DFT results

rVV10 predicts that monoclinic NS3Zn (C2/m) (remark: without LO-TO splitting) has a maximum zone-center phonon frequency (no LO-TO splitting) of 715 cm^-1. DFT (r2SCAN) gives tetragonal CuZnZr4 (P4/mmm) an average volume per atom of 20 A^3/atom. r²SCAN+rVV10 predicts that trigonal Ca2I6Mn (P-31m) has a highest spin magnetic moment among all atomic sites of 4.656 μ_B. TM gives cubic AlO6Sr2Zr (Fm-3m) an average volume per atom of 12 A^3/atom. SevenNet-l3i5 (machine-learned potential) gives tetragonal CSiTi2 (P4/mmm) (-0.5% [100] uniaxial strain) a strain energy Es of 0.139 meV per atom and a tension-positive uniaxial stress of -0.651 GPa. WC predicts that trigonal CoCu2In2 (P3m1) has a N(E) within ~0.2 eV of EF of 0.732 states/eV per atom, a spin polarization ratio near the Fermi energy of -37.94 % and a highest spin magnetic moment among all atomic sites of 0.755 μ_B. GW (G₀W₀@HSE06) predicts that Rb5LiSOTe (P4mm) has a calculated Eg (direct) of 3.142 eV. hybrid DFT (HSE06) predicts that tetragonal AgNbO4Rb2 (I-42m) has an elastic stiffness coefficient c44 of 0.28 GPa. hybrid DFT (HSE06) gives orthorhombic AsCs2H4P (Imm2) (remark: doubtful: it includes the strain energy of another functional's geometry) a ΔE_mix vs. Amm2 CsH2As and Amm2 CsH2P of 0.876 meV per atom. MACE-MPA-0 (machine-learned potential) predicts that VFe4Pd (F-43m) has a Hill-averaged shear modulus GH of 93.09 GPa, an isotropic Young's modulus in the Voigt–Reuss–Hill (VRH) scheme of 237.1 GPa, an elastic stiffness coefficient c11 of 274.6 GPa, an elastic stiffness coefficient c12 of 124.1 GPa, an elastic stiffness coefficient c44 of 107.3 GPa and a Poisson's ratio (Voigt–Reuss–Hill average) of 0.273. r²SCAN+SOC gives orthorhombic PdPtZr2 (Amm2) a calculated Eg of 0.0 eV. DFT (r2SCAN) predicts that In2Al2P3Sb (R3m) (-1% biaxial strain in the (11-20) plane) has an average volume per atom of 25 A^3/atom. hybrid DFT (HSE06) predicts that orthorhombic Ca2CoNiP4Pd2 (C222) has an average volume per atom of 16 A^3/atom. hybrid DFT (HSE06) predicts that SnCGeSi5 (Pmm2) has an average volume per atom of 19 A^3/atom. DFT (r2SCAN) predicts that rhombohedral AuCuLaMg (R3m) has a formation enthalpy of -0.5 eV per atom. LAK gives chalcopyrite ZnSnN2 (I-42d) an average volume per atom of 14 A^3/atom. DFT (r2SCAN) gives cubic AlCo7 (Fm-3m) (-0.75% [001] uniaxial strain) a D_calc of 8.211 g cm⁻³, a mean nearest-neighbour distance of 2.500 Å, a minimum first-shell coordination distance d_min of Al of 2.500 Å, a distance from Al to its farthest first-shell neighbor of 2.514 Å and an average strain perpendicular to the loading direction of 0.347 %. rVV10 gives uzonite (tetraarsenic pentasulfide) (under 2 GPa pressure) a lowest zone-center optical phonon frequency (negative if imaginary) of 32.16 cm^-1. DFT (r2SCAN) predicts that Pd5CdAs (P4/mmm) has a basal-plane resistivity due to electron-phonon scattering at 300 K of 9.039 micro-ohm cm, a ρph(300 K) along c of 7.749 micro-ohm cm, an electron-phonon coupling strength λ of 0.169 and a conduction-electron mean free path at 300 K of 18.80 nm. DFT (PBEsol) gives cubic BaPdSr3 (Pm-3m) (remark: doubtful) a N(E) within ~0.2 eV of EF of 0.833 states/eV per atom. DFT (LDA) gives orthorhombic PbSnTe3Zn (Imm2) (remark: doubtful: it includes the strain energy of another functional's geometry) a formation enthalpy of -0.2 eV per atom. DFT (LDA) gives tetragonal In2Mg6O (P4/mmm) (remark: doubtful: the average over energy may be far from the value at the Fermi level itself, and can even change the other way) a N(E) within ~0.2 eV of EF of 0.303 states/eV per atom. GFN1-xTB (tight binding) gives Ga5P4Sb (I-4m2) (remark: without LO-TO splitting) a maximum zone-center phonon frequency (no LO-TO splitting) of 331 cm^-1. r²SCANh predicts that tetragonal Bi2BrInO4 (P4/mmm) has a calculated Eg of 2.6 eV.